DFT results

GGA-PBEsol predicts that RuCo2AlC in P4/mmm has a M_orb for the most magnetic atomic species of -0.004 μB, a ν_H of 0.271, a polycrystalline P-wave velocity of 7.499 km/s, a polycrystalline transverse sound velocity of 4.200 km/s and a Θ_D (elastic) of 628.6 K.
LDA gives MnFeHfGe2 in I-4m2 a M_orb for the most magnetic atomic species of 0.030 μB, a ν_H of 0.348, a polycrystalline P-wave velocity of 5.113 km/s, a polycrystalline transverse sound velocity of 2.467 km/s and a Θ_D (elastic) of 341.5 K.
GGA-PBEsol gives Heusler-type trimanganese silicide (-0.5% uniaxial strain along [111]) (remark: doubtful) a M_orb for the most magnetic atomic species of 0.011 μB, a strain-induced change in total energy of 0.366 meV/atom and a uniaxial stress σ (positive in tension) of -1.841 GPa.
GGA-PBEsol gives MnMg6O8 in No. 225 (+0.5% uniaxial strain along [001]) (remark: doubtful: the differences between the cells may be largely numerical noise or rounding) a M_orb for the most magnetic atomic species of -0.016 μB.
r²SCAN predicts that Al3Fe5 in No. 229 (-1% biaxial strain in the (001) plane) (remark: doubtful) has a M_orb for the most magnetic atomic species of 0.066 μB, a strain-induced change in total energy of -4.045 meV/atom and a half-trace of the in-plane stress tensor (compression negative) of 4.574 GPa.
r²SCAN gives RhPt2Fe in No. 119 (remark: doubtful) a M_orb for the most magnetic atomic species of 0.065 μB.
r²SCAN gives AlNiRhMn in No. 47 a M_orb for the most magnetic atomic species of 0.009 μB, a ν_H of 0.292, a polycrystalline P-wave velocity of 6.129 km/s, a polycrystalline transverse sound velocity of 3.322 km/s and a Θ_D (elastic) of 470.3 K.
LDA gives PtCoMnV in No. 47 a M_orb for the most magnetic atomic species of 0.024 μB.
GGA-PBEsol predicts that ZnCoRhTa in No. 216 (+3.6% biaxial strain in the (110) plane, other dimensions held) has a M_orb for the most magnetic atomic species of 0.040 μB, a strain-induced change in total energy of 48.08 meV/atom and a half-trace of the in-plane stress tensor (compression negative) of 14.86 GPa.
GGA-PBEsol predicts that NiCoFeV in No. 47 (remark: doubtful) has a M_orb for the most magnetic atomic species of 0.044 μB, a VRH shear modulus G of 134.0 GPa, an E_VRH of 337.9 GPa, a ν_H of 0.261, a polycrystalline P-wave velocity of 6.913 km/s and a polycrystalline transverse sound velocity of 3.934 km/s.
rVV10 gives AlCoIrMn in No. 129 a M_orb for the most magnetic atomic species of 0.063 μB, a ν_H of 0.308, a polycrystalline P-wave velocity of 5.460 km/s, a polycrystalline transverse sound velocity of 2.873 km/s and a Θ_D (elastic) of 405.7 K.
LDA predicts that GaNi2Fe in No. 123 has a M_orb for the most magnetic atomic species of 0.085 μB.